First-principles data

Q: What does LDA give for Cd<sub>Te</sub><sup>0</sup> in sphalerite-type CdTe (32-atom simulation cell)?
A: The mean outward shift of the defect site's first shell of neighbours is 0.002 Å and the largest shift of a host atom is 0.011 Å.

Q: What does r²SCAN give for In<sub>Sb</sub><sup>0</sup> (site 4 of 4) in In<sub>3</sub>GaSb<sub>4</sub> (No. 160) (32-atom simulation cell)?
A: The mean outward shift of the defect site's first shell of neighbours is -0.015 Å and the largest shift of a host atom is 0.051 Å.

Task: estimate the r²SCAN result for V<sub>In</sub><sup>0</sup> in InAlN<sub>2</sub> (No. 122) (32-atom simulation cell).
Answer: mean outward shift of the defect site's first shell of neighbours 0.327 Å and largest shift of a host atom 0.331 Å

Task: estimate the GGA-PBE result for a neutral Sc-on-In antisite in ScInO3 (P63/mmc) (30-atom cell).
Answer: mean outward shift of the defect site's first shell of neighbours -0.049 Å and largest shift of a host atom 0.049 Å

Task: estimate the r²SCAN result for Ge<sub>Si</sub><sup>0</sup> in SiGeO<sub>4</sub> (No. 30) (24-atom simulation cell).
Answer: mean outward shift of the defect site's first shell of neighbours 0.069 Å and largest shift of a host atom 0.079 Å

Task: estimate the r²SCAN result for V<sub>Si</sub><sup>0</sup> (next to 5 Si and 5 W) in TaW<sub>2</sub>Si<sub>6</sub> (No. 12) (27-atom simulation cell).
Answer: mean outward shift of the defect site's first shell of neighbours -0.019 Å and largest shift of a host atom 0.119 Å

Q: What does GGA-PBE give for V<sub>Hf</sub><sup>0</sup> in Hf<sub>2</sub>NP (No. 166) (28-atom simulation cell)?
A: The mean outward shift of the defect site's first shell of neighbours is 0.127 Å and the largest shift of a host atom is 0.128 Å.

Q: What does r²SCAN give for V<sub>Pb</sub><sup>0</sup> in Pb<sub>2</sub>FeTaO<sub>6</sub> (No. 225) (40-atom simulation cell) (remark: not the ground state)?
A: The mean outward shift of the defect site's first shell of neighbours is 0.068 Å and the largest shift of a host atom is 0.077 Å.

Task: estimate the GGA-PBEsol result for V<sub>Zn</sub><sup>0</sup> (next to 4 Te) in Hg<sub>3</sub>Zn<sub>2</sub>SeTe<sub>4</sub> (No. 8) (30-atom simulation cell).
Answer: mean outward shift of the defect site's first shell of neighbours -0.168 Å and largest shift of a host atom 0.368 Å

Task: estimate the GGA-PBE result for V<sub>Te</sub><sup>0</sup> in In<sub>2</sub>TeSe (No. 123) (32-atom simulation cell).
Answer: mean outward shift of the defect site's first shell of neighbours -0.293 Å and largest shift of a host atom 0.299 Å

Task: estimate the GGA-PBE result for V<sub>Bi</sub><sup>0</sup> in ScBiFe<sub>2</sub>O<sub>6</sub> (No. 146) (40-atom simulation cell).
Answer: mean outward shift of the defect site's first shell of neighbours 0.074 Å and largest shift of a host atom 0.337 Å

Q: What does GGA-PBE give for V<sub>O</sub><sup>0</sup> (site 3 of 8) in MgZn<sub>7</sub>O<sub>8</sub> (No. 6) (32-atom simulation cell)?
A: The mean outward shift of the defect site's first shell of neighbours is -0.185 Å and the largest shift of a host atom is 0.220 Å.

Q: What does GGA-PBE give for P<sub>In</sub><sup>0</sup> in AlIn<sub>3</sub>P<sub>4</sub> (No. 215) (32-atom simulation cell)?
A: The mean outward shift of the defect site's first shell of neighbours is -0.100 Å and the largest shift of a host atom is 0.103 Å.

Task: estimate the GGA-PBEsol result for V<sub>Li</sub><sup>0</sup> (site 3 of 3) in Li<sub>5</sub>Cl<sub>4</sub>Br (No. 71) (30-atom simulation cell).
Answer: mean outward shift of the defect site's first shell of neighbours 0.030 Å and largest shift of a host atom 0.114 Å

Task: estimate the PBE+D3(BJ) result for V<sub>S</sub><sup>0</sup> (site 4 of 5) in TaMo<sub>3</sub>S<sub>5</sub>Te<sub>3</sub> (No. 6) (24-atom simulation cell).
Answer: mean outward shift of the defect site's first shell of neighbours -0.112 Å and largest shift of a host atom 0.244 Å

Task: estimate the GGA-PBE result for V<sub>As</sub><sup>0</sup> in In<sub>3</sub>P<sub>2</sub>As (No. 8) (30-atom simulation cell).
Answer: mean outward shift of the defect site's first shell of neighbours -0.234 Å and largest shift of a host atom 0.512 Å

Task: estimate the rev-vdW-DF2 result for a neutral W-on-Ta antisite in TaWS2Se2 (P3m1) (24-atom cell).
Answer: mean outward shift of the defect site's first shell of neighbours -0.029 Å and largest shift of a host atom 0.050 Å

Q: What does GGA-PBEsol give for a neutral S vacancy (site 2 of 3) in Ge4S7Se (R3m) (24-atom cell)?
A: The mean outward shift of the defect site's first shell of neighbours is 0.085 Å and the largest shift of a host atom is 0.392 Å.

Q: What does GGA-PBEsol give for Hg<sub>Pb</sub><sup>0</sup> in Ti<sub>4</sub>HgPbC<sub>2</sub> (No. 187) (32-atom simulation cell)?
A: The mean outward shift of the defect site's first shell of neighbours is -0.010 Å and the largest shift of a host atom is 0.025 Å.

Q: What does GGA-PBEsol give for V<sub>Zr</sub><sup>0</sup> in HfZrFe<sub>4</sub> (No. 187) (36-atom simulation cell)?
A: The mean outward shift of the defect site's first shell of neighbours is -0.046 Å and the largest shift of a host atom is 0.358 Å.

Task: estimate the GGA-PBE result for a neutral N vacancy (next to 2 Ge and 2 Si) in Si2GeN4 (Imma) (28-atom cell).
Answer: mean outward shift of the defect site's first shell of neighbours 0.004 Å and largest shift of a host atom 0.150 Å

Q: What does GGA-PBEsol give for V<sub>W</sub><sup>0</sup> in W<sub>2</sub>MoSi<sub>6</sub> (No. 21) (36-atom simulation cell)?
A: The mean outward shift of the defect site's first shell of neighbours is -0.080 Å and the largest shift of a host atom is 0.128 Å.

Q: What does GGA-PBEsol give for a neutral Al vacancy in In2GaAlN4 (P3m1) (32-atom cell)?
A: The mean outward shift of the defect site's first shell of neighbours is 0.253 Å and the largest shift of a host atom is 0.322 Å.

Q: What does GGA-PBEsol give for V<sub>Rh</sub><sup>0</sup> in RhPt (No. 166) (32-atom simulation cell)?
A: The mean outward shift of the defect site's first shell of neighbours is -0.024 Å and the largest shift of a host atom is 0.061 Å.

Task: estimate the GGA-PBEsol result for a neutral As-on-P antisite in In4AlGaP4As2 (P2) (24-atom cell).
Answer: mean outward shift of the defect site's first shell of neighbours 0.059 Å and largest shift of a host atom 0.061 Å

Task: estimate the GGA-PBEsol result for V<sub>Pt</sub><sup>0</sup> (next to 3 Ge, 1 Si and 4 Ti) in Ti<sub>2</sub>Pt<sub>2</sub>GeSi (No. 160) (24-atom simulation cell).
Answer: mean outward shift of the defect site's first shell of neighbours -0.136 Å and largest shift of a host atom 0.237 Å

Task: estimate the PBE+D3(BJ) result for Se<sub>S</sub><sup>0</sup> in TaMoS<sub>2</sub>Se<sub>2</sub> (No. 187) (24-atom simulation cell).
Answer: mean outward shift of the defect site's first shell of neighbours 0.029 Å and largest shift of a host atom 0.029 Å

Q: What does r²SCAN give for V<sub>In</sub><sup>0</sup> (site 1 of 4) in In<sub>4</sub>Ga<sub>2</sub>P<sub>3</sub>As<sub>3</sub> (No. 1) (24-atom simulation cell)?
A: The mean outward shift of the defect site's first shell of neighbours is -0.125 Å and the largest shift of a host atom is 0.472 Å.

Task: estimate the GGA-PBE result for V<sub>Sb</sub><sup>0</sup> (next to 4 In) in In<sub>2</sub>GaSb<sub>3</sub> (No. 156) (24-atom simulation cell).
Answer: mean outward shift of the defect site's first shell of neighbours -0.237 Å and largest shift of a host atom 0.906 Å

Q: What does GGA-PBEsol give for V<sub>N</sub><sup>0</sup> (next to 1 In, 3 Sc and 2 Y) in YSc<sub>2</sub>In<sub>2</sub>N<sub>5</sub> (No. 8) (30-atom simulation cell)?
A: The mean outward shift of the defect site's first shell of neighbours is 0.058 Å and the largest shift of a host atom is 0.181 Å.

Q: What does rev-vdW-DF2 give for Mo<sub>Se</sub><sup>0</sup> in 2H-MoSe<sub>2</sub> (No. 194) (24-atom simulation cell, +3.6% equibiaxial strain parallel to (0001))?
A: The mean outward shift of the defect site's first shell of neighbours is -0.077 Å and the largest shift of a host atom is 0.077 Å.

Task: estimate the GGA-PBE result for V<sub>N</sub><sup>0</sup> (next to 3 Al and 3 Sc) in Sc<sub>3</sub>GaAl<sub>4</sub>N<sub>8</sub> (No. 166) (32-atom simulation cell).
Answer: mean outward shift of the defect site's first shell of neighbours 0.051 Å and largest shift of a host atom 0.074 Å